Calculated properties

According to r2SCAN+D3(BJ), Bi8SeS5 (C2/m, #12) (remark: doubtful: it includes the strain energy of another functional's geometry) has an energy of mixing from Bi4Se3 and Bi4S3 in the R-3m structure of 7.938 meV/atom.
At the DFT (PBEsol) level, ThPt2 (I4/mmm) shows a density of states within about 0.2 eV of the Fermi level of 0.319 states/eV per atom.
According to DFT-LDA, half-Heusler NbCoGe has an electron effective mass of 0.23 m_e.
At the PET-OMat-S (machine-learned potential) level, the point defect V_Zn^{×} in zinc gallium oxide (Imma, #74) (28-atom cell, chemical potentials of the pure elements) shows a formation energy of 5.16 eV.